{"formula": "the reaction HCOOH* → HCO* + OH* on Rh(211) precovered with 1.7 acac per nm²", "case": "1.78 nm² cell, acac: acetylacetonate", "xc": "r2SCAN+rVV10//rev-vdW-DF2", "remark": "not checked against measurements; the slab's lower magnetic state isn't used", "ΔE_rxn (species adsorbed separately) [eV]": -0.70}
{"formula": "*CH₃NH → *CH₂NH + *H on the Al/Ru-terminated RuAl(110) facet", "xc": "r2SCAN+rVV10//rev-vdW-DF2", "remark": "not checked against measurements; the slab's lower magnetic state isn't used", "ΔE_rxn (species adsorbed separately) [eV]": -0.59}
{"formula": "otherwise H-terminated Ge(001)-(2×1)", "case": "reaction Ga(CH3)2* + H* → GaCH3* + CH4(g) (elimination from an adsorbed fragment; the group's CH3 leaves with the other site's H) at the two atoms of one dimer (Ge-Ga(CH3)2 and Ge-H), 2.56 nm² simulation cell", "xc": "HSE06-D3(BJ)//r2SCAN+rVV10", "remark": "not checked against measurements", "net reaction energy to the desorbed, separated products [eV]": 0.69, "reaction energy ΔE before by-product desorption, products adsorbed [eV]": 0.51, "desorption energy E_des (gaseous product) [eV]": 0.19}
{"formula": "loss of one H atom from adsorbed Si₂H₆ to the Ir(211) surface, leaving SiH₃SiH₂* and H*, at a fluorine precoverage of 12.8 atoms per nm²", "case": "periodic surface cell of 1.09 square nanometres", "xc": "RPBE//rev-vdW-DF2", "remark": "not checked against measurements; the layer rearranges into a higher form than its reference, and a lower one may exist; a pose with a barely broken bond is lower; an adsorbed state may be short-lived; it may split as it lands; an adsorbate has partly split", "ΔE_rxn (species adsorbed separately) [eV]": -0.70}
{"formula": "the reaction Al(N(CH3)2)Cl2* → Al(N(CH3)2)Cl* + Cl* on Al/Cu-terminated θ-CuAl2(101)", "xc": "r2SCAN+rVV10//rev-vdW-DF2", "remark": "this method puts whole depositions too far uphill", "ΔE_rxn (species adsorbed separately) [eV]": 0.10}
{"formula": "reaction Ru(PhEt)* → Ru(cyclo[C(CH2CH2)CHCHCHCHCH])* + H* on Ru(10-15) precovered with 13.3 O per nm²", "case": "1.35 nm² cell, PhEt: ethylbenzene", "xc": "RPBE//rev-vdW-DF2", "remark": "this method puts whole depositions too far uphill; the layer rearranges into a higher form than its reference, and a lower one may exist; the search may have missed a lower arrangement of the layer", "ΔE_rxn (species adsorbed separately) [eV]": 1.48}